PBEsol gives a (0001) surface slab of Ag3Au (thickness ≈ 10 Å, Mg substituted for the outermost Ag) a computed bandgap of 0.00 eV. PBE predicts that trigonal Cd2MgO3 (11-20) in P3m1 (slab thickness = 6.9 Å) (remark: doubtful: it includes the strain energy of another functional's geometry) has a surface energy σ of 0.76 J/m^2. As measured, CrNaSe2 (R-3m) has an ordered moment of 2.36 μB (for Cr, powder neutron diffraction). PBE predicts that rhombohedral CrNaSe2 in R-3m has a maximum site-projected spin moment of 3.011 μ_B. vdW-DF2 predicts that a substitutional Nb impurity at the Sn site (site 1 of 4) in monoclinic Sn4S5Se3 in Pm (x_Nb = 12.5%) (remark: doubtful: the moment doesn't fit the electron count, so bands are partly filled on this k-mesh) has a net spin magnetic moment per cell of 0.555 μ_B and a maximum site-projected spin moment of 0.234 μ_B. PBEsol gives rhombohedral Sn2BiNaO6 in R3 a volume per atom of 13.0 A^3/atom. PBE predicts that orthorhombic AlGa2YN4 in Cmm2 has a volume per atom of 12.9 A^3/atom. r²SCAN+D3(BJ) gives a sheet of Pd3P2S8 in P-3m1 (1 layer) an ionization potential of 6.73 eV. PBEsol predicts that the (001) surface of rock-salt HfN in Fm-3m (11.3 Å film) has a surface energy σ of 1.73 J/m^2. In the lab, NaN3 (R-3m) shows a formation enthalpy of 21.7 kJ/mol, or 0.0562 eV/atom (298.15 K). PBEsol predicts that monoclinic NaN3 has a formation energy from the elements of -0.18 eV/atom. PET-OMat-S (machine-learned potential) gives monoclinic AlIn4As5 in Cm an elastic-constant Debye temperature TD of 254.9 K. PBE gives orthorhombic AlBa2Sb in Amm2 an average DOS within approximately ±0.2 eV of the Fermi level of 0.591 states/eV per atom and a mean carrier speed at the Fermi energy of 2.654 10⁵ m/s. PET-OMat-S (machine-learned potential) predicts that a substitutional I impurity at the Se site (6-fold site) in a sheet of Bi2Sb2As2Se2Te7 (1 out of 4) has a substitution energy of 0.11 eV.